{"compound": "amorphous Al2O3 surface with an OH density of 7.2 nm⁻²", "system": "reaction BuCCH → C6H9* + H* (by C-H scission; BuCCH = 1-hexyne), simulation cell cross-section 1.11 nm²", "method": "optB88-vdW//r2SCAN+rVV10", "remark": "r2SCAN+rVV10 missed its lab check on barriers; a lower path may exist; one patch of a glass that a learned potential made; the slab has a lower form", "saddle-point energy relative to the isolated reactants [eV]": 0.39}
{"compound": "amorphous SiO2 surface with an OH density of 4.1 nm⁻²", "system": "reaction O-H* + Ru(cymene)(chd) → O-Ru(cymene)(chd·H)* (Ru(cymene)(chd) = (1,3-cyclohexadiene)(p-cymene)ruthenium) at a full inhibitor layer of bis(dimethylamino)dimethylsilane (bound by SiMe2(NMe2)2 + H* → SiC4H12N* + C2H7N; 2.1 per nm²), simulation cell cross-section 1.45 nm²", "method": "ωB97M-V//r2SCAN+rVV10", "remark": "not checked against measurements; an unconfirmed saddle; one patch of a glass that a learned potential made; the slab has a lower form", "saddle-point energy relative to the isolated reactants [eV]": 0.49, "activation barrier relative to the adsorbed state [eV]": 1.57, "transition-state destabilization by the inhibitor (positive if raised), inhibited minus uninhibited surface at their respective best sites [eV]": 1.24}
{"compound": "clean (0001) surface of ruthenium", "system": "reaction [C5H6O2]H* + Hf(OtBu)4 → [C5H6O2]Hf(OtBu)3* + tBuOH (Hf(OtBu)4 = tetrakis(tert-butoxo)hafnium) at a full inhibitor layer of acetylacetone (enol) (bound by Hacac → C5H7O2* + ½ H2; 2.5 per nm²), less one molecule per cell,, simulation cell cross-section 1.57 nm²", "method": "optB88-vdW//r2SCAN+rVV10", "remark": "not checked against measurements; an unconfirmed saddle", "saddle-point energy relative to the isolated reactants [eV]": -0.71, "activation barrier relative to the adsorbed state [eV]": 0.81}
{"compound": "amorphous Si3N4 with 4.3 NH2 and 4.3 NH per nm²", "system": "reaction Mo(CO)6 → MoC6O6(NH2)* (in which the surface's Si-N bond parts, with what it took from the surface in brackets) at a full inhibitor layer of trichloro(propyl)silane (bound by Si(nPr)Cl3 + H* → SiC3H7Cl2* + HCl; 2.6 per nm²), less one molecule per cell,, 1.16 nm² cell", "method": "ωB97M-V//r2SCAN+rVV10", "remark": "not checked against measurements; from a constrained structure, not a true saddle; its edge-sharing tetrahedra may be unusually reactive; one patch of a glass that a learned potential made; the slab has a lower form", "saddle-point energy relative to the isolated reactants [eV]": 1.65, "activation barrier relative to the adsorbed state [eV]": 2.23, "transition-state destabilization by the inhibitor (positive if raised), inhibited minus uninhibited surface at their respective best sites [eV]": 0.49}
{"compound": "amorphous HfO2 surface with an OH density of 6.7 nm⁻²", "system": "reaction O-H* + HfCp(NMe2)3 → O-Hf(C5H5)(NMe2)2* + HNMe2 (HfCp(NMe2)3 = (cyclopentadienyl)tris(dimethylamido)hafnium) at a full inhibitor layer of hexafluoroacetylacetone (enol) (bound by Hhfac + OH* → C5HO2F6* + H2O; 2.5 per nm²), simulation cell cross-section 1.19 nm²", "method": "rev-vdW-DF2//r2SCAN+rVV10", "remark": "not checked against measurements; from a constrained structure, not a true saddle; one patch of a glass that a learned potential made", "saddle-point energy relative to the isolated reactants [eV]": 4.34, "activation barrier relative to the adsorbed state [eV]": 4.95, "transition-state destabilization by the inhibitor (positive if raised), inhibited minus uninhibited surface at their respective best sites [eV]": 5.75}
{"compound": "bare W(110)", "system": "reaction Hf(NMe2)4 → C8H23HfN4* + H* (by C-H scission; Hf(NMe2)4 = tetrakis(dimethylamido)hafnium) at a full inhibitor layer of trimethylamine (bound by NMe3 → C3H8N* + ½ H2; 3.4 per nm²), 1.48 nm² cell", "method": "r2SCAN+rVV10", "remark": "not checked against measurements; an unconfirmed saddle; the inhibitors move aside, over an unknown barrier", "saddle-point energy relative to the isolated reactants [eV]": 0.23, "activation barrier relative to the adsorbed state [eV]": 0.99, "transition-state destabilization by the inhibitor (positive if raised), inhibited minus uninhibited surface at their respective best sites [eV]": 3.85}